{"formula": "2×1-reconstructed Si(100) slab with both atoms of every dimer singly Cl-terminated", "case": "In atom (in C2H6In; bonded to 2 C, and to Cl of the surface) of reacted InMe3 (split into C2H6ClIn (with Cl from the slab, with no bond to the surface) and CH3 (on Si)), 0.85 nm⁻² coverage", "xc": "HSE06 ΔSCF on r2SCAN+rVV10 geometries", "remark": "its lab check passed, but had no case like this; its calibration, in a metal, may not carry over; other products may be lower", "indium 3d5/2 ionisation energy referred to the adsorbate-free surface's vacuum level after calibration against a single measured line [eV]": 450.44}
{"formula": "amorphous InGaZnO4 with 6.9 OH per nm²", "case": "surface In atom (bonded to 4 O, and to C of the adsorbate; 1.3 Å below the adsorbate-free surface's top heavy atom) beside intact adsorbed MgCp2, coverage 0.86 per nm²", "xc": "PBEsol ΔSCF on r2SCAN+rVV10 geometries", "remark": "its lab check passed, but had no case like this; one small patch, and a learned potential made the glass; the surface is metastable, as it has a lower form; partly dissociated, with a bond stretched by over 18%; its calibration, in a metal, may not carry over; a bond of the surface opens", "indium 3d5/2 ionisation energy referred to the adsorbate-free surface's vacuum level after calibration against a single measured line [eV]": 449.22}
{"formula": "bixbyite-phase In2O3 (111) surface after fluorination (3.4 × 10¹⁴ bridging F atoms/cm²)", "xc": "r2SCAN ΔSCF on r2SCAN+rVV10 geometries", "remark": "its lab check passed, but had no case like this; its calibration, in a metal, may not carry over", "interior In 3d5/2 XPS peak position (ca. 4 Å deep) on a vacuum-referenced binding-energy scale calibrated with one measured line [eV]": 449.79}
{"formula": "InP(100)-(2×2), ending in P dimers with one H each", "xc": "HSE06 ΔSCF on r2SCAN+rVV10 geometries", "remark": "its lab check passed, but had no case like this; its calibration, in a metal, may not carry over", "interior In 3d5/2 XPS peak position (ca. 6 Å deep) on a vacuum-referenced binding-energy scale calibrated with one measured line [eV]": 448.94}